DFT results

amorphous SiO2 with one OH group to six Si (modelled as Si36O75H6), reaction Si-OH + HBr → Si-Br + H2O of one molecule with one Si-OH bond, at one 1.61 Å bond picked for a low transition state, with the attacked Si bonded to 4 O, and the leaving O to 1 H and 1 Si at an angle of 125° to the bond; rev-vdW-DF2 on r2SCAN+rVV10 geometries (remark: not checked against measurements; the glass is a bond-switching model); energy of the molecule beside the bond before it reacts (relative to the free gas and the empty glass) -0.09 eV
a-SiOₓ (x = 1.5, Si44O66 model), reaction Si-O + H2 → Si-H + H-O of one molecule with one Si-O bond, a single typical 1.6 Å bond between the attacked Si (bound to 4 O) and the leaving O (bound to 2 Si, bond angle 156°); r2SCAN on r2SCAN+rVV10 geometries (remark: not checked against measurements; the glass is a bond-switching model); energy of the molecule beside the bond before it reacts (relative to the free gas and the empty glass) 0.30 eV
amorphous silicon oxycarbide with 9% C and no H (modelled as Si42C10O64), reaction Si-O + HBr → Si-Br + H-O of one molecule with one Si-O bond, at one 1.67 Å bond picked for a low product, with the attacked Si bonded to 4 O, and the leaving O to 2 Si at an angle of 133° to the bond; PBE0-D3(BJ) on r2SCAN+rVV10 geometries (remark: not checked against measurements; the glass is a bond-switching model); energy of the molecule beside the bond before it reacts (relative to the free gas and the empty glass) -0.56 eV
amorphous Si40O40N18C10H14 cell representing SiOCN with 11 at.% H, reaction Si-N + HBr → Si-Br + H-N of one molecule with one Si-N bond, for a representative 1.74 Å Si–N bond, attacked Si coordinated by 3 O and 1 N, leaving N by 1 H and 2 Si at 107° and 139° to the bond; r2SCAN on r2SCAN+rVV10 geometries (remark: not checked against measurements; the glass is a bond-switching model); energy of the molecule beside the bond before it reacts (relative to the free gas and the empty glass) -0.14 eV
hydrogenated amorphous silicon, with 10% H (modelled as H12Si108), reaction Si-H + NH3 → Si-NH2 + H2 of one molecule with one Si-H bond, at one 1.5 Å bond picked as typical, with the attacked Si bonded to H at 1.50, Si at 2.33, Si at 2.35 and Si at 2.48 Å, and the leaving H to 1 Si; rev-vdW-DF2 on r2SCAN+rVV10 geometries (remark: not checked against measurements; a learned potential made the glass; other bonds change too; some cells of the glass have a lower form; the molecule is no longer intact at the start); energy of the molecule beside the bond before it reacts (relative to the free gas and the empty glass) 0.60 eV
SrTiO3 in non-crystalline form, reaction Ti-O + NH3 → Ti-NH2 + H-O of one molecule with one Ti-O bond, at one 1.92 Å bond picked as typical, with the attacked Ti bonded to 5 O, and the leaving O to 3 Ti and 2 Sr at angles of 84°, 92°, 102° and 114° to the bond; PBE0-D3(BJ) on r2SCAN+rVV10 geometries (remark: not checked against measurements; a learned potential made the glass; other bonds change too; the search is unsure in glasses with a metal); energy of the molecule beside the bond before it reacts (relative to the free gas and the empty glass) 0.81 eV
amorphous porous organosilicate (SiCOH) with a 2:3 molar ratio of methyl groups to silicon (Si27C18O45H54 structural model), reaction Si-CH3 + HBr → Si-Br + CH4 of one molecule with one Si-CH3 bond, site selected for a low-lying product state, Si–C distance 1.84 Å, first shell of 3 O and 1 C for the attacked Si, 3 H and 1 Si for the leaving C, Si–C–neighbor angles 110°, 111°, 111°; r2SCAN+rVV10 (remark: not checked against measurements; the glass is a bond-switching model); energy of the molecule beside the bond before it reacts (relative to the free gas and the empty glass) -0.24 eV
As2Se3 in non-crystalline form, reaction As-Se + H2 → As-H + H-Se of one molecule with one As-Se bond, attack on the As of an AsSe3 unit at one 2.67 Å bond chosen for a low saddle point, leaving Se shared by 2 As with a bridging angle of 108°; r2SCAN+rVV10 (remark: not checked against measurements; a learned potential made the glass); energy of the molecule beside the bond before it reacts (relative to the free gas and the empty glass) 0.30 eV
borophosphosilicate glass with a 3:2:14 molar ratio of boron to phosphorus to silicon (model composition Si28B6P4O75), reaction B-O + CH3OH → B-OCH3 + H-O of one molecule with one B-O bond, one typical scissile bond of 1.36 Å, first coordination shell of the attacked B: 3 O, of the leaving O: 1 B and 1 Si subtending 124°; PBE0-D3(BJ) on r2SCAN+rVV10 geometries (remark: not checked against measurements; the glass is a bond-switching model); energy of the molecule beside the bond before it reacts (relative to the free gas and the empty glass) -0.59 eV
GeSe in non-crystalline form, reaction Ge-Se + NH3 → Ge-NH2 + H-Se of one molecule with one Ge-Se bond, attack on Ge bonded to 2 Se and 2 Ge at one representative 2.4 Å bond, leaving Se bonded to 2 Ge, 96° bond angle at that Se; PBE0-D3(BJ) on r2SCAN+rVV10 geometries (remark: not checked against measurements; a learned potential made the glass; other bonds change too); energy of the molecule beside the bond before it reacts (relative to the free gas and the empty glass) -0.19 eV
Ta2O5 in non-crystalline form, reaction Ta-O + H2S → Ta-SH + H-O of one molecule with one Ta-O bond, attack on Ta bonded to 6 O, cleaving one 1.94 Å bond to O that bridges 2 Ta at 133°, site chosen for low product energy; r2SCAN on r2SCAN+rVV10 geometries (remark: not checked against measurements; a learned potential made the glass; other bonds change too; the search is unsure in glasses with a metal); energy of the molecule beside the bond before it reacts (relative to the free gas and the empty glass) 0.57 eV
WO3 in non-crystalline form, reaction W-O + NH3 → W-NH2 + H-O of one molecule with one W-O bond, a single typical 1.93 Å bond between the attacked W (bound to 6 O) and the leaving O (bound to 2 W, bond angle 109°); rev-vdW-DF2 on r2SCAN+rVV10 geometries (remark: not checked against measurements; a learned potential made the glass; its cells are open ones, with large voids; the search is unsure in glasses with a metal); energy of the molecule beside the bond before it reacts (relative to the free gas and the empty glass) -0.74 eV
GeS2 in non-crystalline form, reaction S-S + NH3 → S-NH2 + H-S of one molecule with one S-S bond, at one 2.05 Å bond picked for a low transition state and for a low product, with the attacked S bonded to 1 S and 1 Ge, and the leaving S to 1 S and 1 Ge at an angle of 104° to the bond; r2SCAN on r2SCAN+rVV10 geometries (remark: not checked against measurements; a learned potential made the glass; other bonds change too); energy of the molecule beside the bond before it reacts (relative to the free gas and the empty glass) -1.34 eV
Nb2O5 in non-crystalline form, reaction Nb-O + HF → Nb-F + H-O of one molecule with one Nb-O bond, a single typical 1.83 Å bond between the attacked Nb (bound to 5 O) and the leaving O (bound to 2 Nb, bond angle 136°); PBE0-D3(BJ) on r2SCAN+rVV10 geometries (remark: not checked against measurements; a learned potential made the glass; the search is unsure in glasses with a metal); energy of the molecule beside the bond before it reacts (relative to the free gas and the empty glass) -0.44 eV
fluorosilicate glass (SiOF) with 7% F (modelled as Si36F8O68), reaction Si-O + H2S → Si-SH + H-O of one molecule with one Si-O bond, at one 1.63 Å bond picked for a low product, with the attacked Si bonded to 4 O, and the leaving O to 2 Si at an angle of 128° to the bond; r2SCAN+rVV10 (remark: not checked against measurements; the glass is a bond-switching model); energy of the molecule beside the bond before it reacts (relative to the free gas and the empty glass) 0.00 eV
Na2Si2O5 in non-crystalline form, reaction Na-O + NH3 → Na-NH2 + H-O of one molecule with one Na-O bond, one bond, 2.2 Å, low-TS and low-product site, attacked Na: 3 O, leaving O: 1 Si, 2 Na, at 87° and 145° to the bond; rev-vdW-DF2 on r2SCAN+rVV10 geometries (remark: not checked against measurements; a learned potential made the glass; other bonds change too; the search is unsure in glasses with a metal; includes a lasting rearrangement of the glass); energy of the molecule beside the bond before it reacts (relative to the free gas and the empty glass) -0.50 eV